Simulation summary

WSi2 on Si(001)
functional: r2SCAN
interfacial energy σ: 1.71 J/m2

Ga₂AsP(001)–NiGe interface
functional: r2SCAN
interfacial energy σ: 1.21 J/m2

InP(110)–TiN interface
functional: r2SCAN
interfacial energy σ: 1.97 J/m2

Ti5Ge3 on Si(111)
functional: r2SCAN
interfacial energy σ: 0.681 J/m2